Simulation summary

crystal, system, method, remark, O K-edge absorption onset shift relative to the same atom without the defect [eV], O K-edge XAS spectral centroid relative to that of the same atom in the absence of the defect [eV]
amorphous form of InGaZnO4, "O atom (neighbours Ga at 1.85 Å (which has 4 O), Zn at 1.89 Å (3 O), Zn at 1.98 Å (4 O); 3.93 Å from the defect) at an O vacancy (charge +2; the missing O was bonded to 2 Ga and 1 Zn; nearest metals Zn at 1.8 Å, Ga at 2.2 Å, Ga at 2.3 Å, Zn at 2.9 Å and Zn at 3.4 Å)", r2SCAN with half a core hole, such values missed their lab check; a learned potential made the glass, 0.48, 0.35